Simulation summary

Task: estimate the rev-vdW-DF2 result for FeTe2 (P63/mmc).
Answer: ρ_calc 7.308 g/cm3, mean distance to the closest neighbouring atom 2.606 angstrom, lattice parameter a 3.592 angstrom, lattice constant c 12.65 angstrom and minimum pair distance r_min around Fe sites 2.606 angstrom
When FeTe2 (frohbergite, Pnnm) is measured, the density is 8.057 g/cm³ (calculated from X-ray cell).

Task: estimate the DFT-PBE result for trigonal AlBN2 (#156).
Answer: volume per atom 8.4 Å³/atom

Task: estimate the MACE-MPA-0 (machine-learned potential) result for TbSnAs (P-6m2).
Answer: volume per atom 24.7 Å³/atom

Task: estimate the WC result for AgCuAl6 (P4/mmm).
Answer: mean density of states in a window of roughly ±0.2 eV centred on E_F 0.357 states/eV per atom

Task: estimate the DFT-PBEsol result for Mn3Cu3ZnAl5 (P4mm).
Answer: volume per atom 12.7 Å³/atom

Task: estimate the rigid-ion Morse (force field) result for cubic TiGeO4 (#216) (at 1.5 GPa) (remark: without LO-TO splitting).
Answer: highest optical phonon frequency at Γ 1064 1/cm

Task: estimate the DFT-PBE result for a 2D form of MoWS4 (molybdenum tungsten sulfide) (+4.5% uniaxial strain in its plane, at right angles to a shortest lattice vector).
Answer: in-plane strain perpendicular to the loading direction -0.915 %

Q: What does SevenNet-l3i5 (machine-learned potential) give for tetragonal NaScTi2O6 (sodium scandium titanium oxide) (#123)?
A: The volume per atom is 11.4 Å³/atom.